Calculations on an O atom (bonded to 1 In, 2 Ga and 1 Zn at 1.94 to 2.36 Å) in amorphous In-Ga-Zn-O (In:Ga:Zn = 2:2:1) (quenched sample no. 4, free of defects) with r²SCAN with semicore states (remark: such values missed their lab check; a learned potential made the glass) yield a nuclear quadrupole coupling constant C_Q of ¹⁷O of 3.64 MHz.